{"formula": "clean monoclinic HfO₂(1̄11) surface", "case": "surface Hf atom (bonded to 6 O, and to N of the adsorbate; 0.8 Å below the adsorbate-free surface's top heavy atom) beside the adsorbed product of the step SiH2(NEt2)2 → SiH2(NEt2)* + NEt2*, at a coverage of 0.76/nm²", "xc": "r2SCAN on r2SCAN+rVV10 geometries", "remark": "the product may have lower forms", "Bader charge of Hf (ground state) [e]": 2.61, "Bader charge of Hf (with the core hole, counting its charge) [e]": 2.69}